crystal  space group  system  method  separation of the molybdenum–silicon neighbours most extended by the load when sheared to 0% strain [angstrom]  separation of the molybdenum–silicon neighbours most extended by the load when sheared to 1.4% strain [angstrom]  separation of the molybdenum–silicon neighbours most extended by the load when sheared to 3.5% strain [angstrom]  separation of the molybdenum–silicon neighbours most extended by the load when sheared to 7% strain [angstrom]  separation of the molybdenum–silicon neighbours most extended by the load when sheared to 10.5% strain [angstrom]  separation of the molybdenum–silicon neighbours most extended by the load when sheared to 14% strain [angstrom]
Mo3Si  Pm-3n  Cr3Si-type structure, in shear on (011) along [100], other stresses relaxed  r2SCAN  2.731  2.742  2.761  2.793  2.826  2.861